compound	case	theory	remark	result
m-Hf0.5Zr0.5O2 (111) slab in vacuum (P21/c, 6 cation layers)	Hf and Zr in alternate planes, bare, doped with 1 Si for Hf per 49 Å² cell, dopants in the outermost cation layer	r²SCAN+rVV10	not checked against measurements; includes a lasting rearrangement of the host	solution energy with α-cristobalite consumed and monoclinic HfO2 released 0.250 eV per Si; doping-induced shift of the dopant-side vacuum level relative to the far-side vacuum level 0.33 eV
isolated slab with 6 metal-atom layers built from bulk ferroelectric Pca21 ZrO2 in the (010) orientation	spontaneous polarization along c, 2×1 cell, bare surfaces, 1 Zr replaced by Si per 54 Å² cell, dopants at the slab centre	LDA on r²SCAN+rVV10 geometries	not checked against measurements	solution energy with α-cristobalite consumed and monoclinic ZrO2 released 0.590 eV per Si; absolute change on doping in the vacuum-level difference between the two faces 0.09 eV